Simulation summary

Rb2TcCl2Br4 (I4/mmm, tetragonal), (101) slab, 5.8 Å thick film by r2SCAN -> mean distance to the nearest neighbour 2.650 Å, distance between the film's outermost nuclei 2.983 Å, shortest distance between two atoms 2.350 Å
aureolin (K3CoN6O12), neutral missing O atom, 44-atom supercell, elemental reference states by r2SCAN -> formation energy 2.13 eV
Nb3Si2 (P4/mbm, tetragonal) by r2SCAN -> lattice constant a 6.724 Å, lattice constant c 3.506 Å, density 7.015 g/cm³, mean distance to the nearest neighbour 2.536 Å, mean distance from Nb to its 4 nearest neighbours 2.642 Å
KH2NiPO5 (Pmn21, orthorhombic), (100) slab, 11.0 Å thick film by r2SCAN -> surface energy 0.56 J/m2
gittinsite (CaZrSi2O7), B on the Si site, substitution level 1/6 by r2SCAN -> lattice constant a 6.795 Å, lattice constant b 8.680 Å, lattice constant c 4.654 Å, mean distance from the doped site to its 4 nearest neighbours 1.486 Å, change in volume per atom -1.736 %
Ba2AgZn4Ge3 (P-4m2, tetragonal), In on the Ag site, substitution level 1/4 by PET-OMat-S (machine-learned potential) -> substitution energy -0.23 eV
TiMoSe4 (Cm), sheet, 3 layers by HSE06+D3(BJ) -> density of states within about 0.2 eV of the Fermi level 0.310 states/eV per atom
ordered ZnS0.8Te0.2 (I-4, tetragonal) by PBEsol -> elastic Debye temperature 317.3 K
Cs3RhF6 (R-3, rhombohedral), K on the Cs site (site 1 of 2), substitution level 1/9 by PBEsol -> substitution energy -0.23 eV
ScZr3Ru4 (R-3m, rhombohedral), (10-10) slab, 5.3 Å thick film by PBEsol -> work function 3.68 eV
Pd4Cu3Al2 (P-3m1, trigonal) by PET-OMat-S (machine-learned potential) -> lowest optical phonon at the zone centre (negative if imaginary) 80.17 cm⁻¹
MoSCl3 (P-1, triclinic), P on the S site, substitution level 1/8 by DD-r2SCANH (remark: doubtful) -> calculated widest gap near the Fermi level 1.985 eV, calculated gap between filled and empty levels 1.985 eV
BeSnSb2 (I-42d, tetragonal), (110) slab, 19.2 Å thick film by rev-vdW-DF2 -> calculated band gap 0.00 eV
Pt2Pd (I4/mmm, tetragonal), neutral missing Pt atom, supercell of 27 atoms, under palladium-rich conditions by PET-OMat-S (machine-learned potential) -> formation energy 0.93 eV
FeSi-type PtAl by AM05 -> density of states within about 0.4 eV of the Fermi level 0.234 states/eV per atom
Ta2NbO6 (P42/mnm) by OFR2 (remark: doubtful: it includes the strain energy of another functional's geometry) -> formation energy -2.69 eV/atom
CsFe2SbP (Cmcm, orthorhombic) by PET-OMat-S (machine-learned potential) -> elastic Debye temperature 215.2 K
Pd2InF8 (C2/m, monoclinic), neutral interstitial H atom, 33-atom supercell, elemental reference states by HSE06 (remark: doubtful: it includes the strain energy of another functional's geometry) -> formation energy -1.39 eV
Sc4AgCu (P4/mmm, tetragonal) by r2SCAN -> lattice constant a 3.334 Å, lattice constant c 11.12 Å
MoNi2Zn (P4/mmm) by r2SCAN -> lattice constant a 2.631 Å, lattice constant c 7.066 Å, density 9.463 g/cm³, mean distance to the nearest neighbour 2.535 Å, shortest distance between two atoms 2.504 Å
Zr2N2Te (P-3m1, trigonal), Nb on the Zr site, substitution level 1/12 by r2SCAN -> density of states within about 0.4 eV of the Fermi level 0.142 states/eV per atom
NiAgAl2 (P4/mmm), (110) surface, 8.2 Å film by TM (remark: doubtful) -> density of states within about 0.2 eV of the Fermi level 0.458 states/eV per atom
Rh4PtGa5 (P4/mmm, tetragonal), (110) slab, 8.3 Å thick film by LDA -> work function 4.95 eV
YSc2Ir3 (P4/mmm, tetragonal), (110) slab, 9.2 Å thick film by SOGGA -> work function 4.00 eV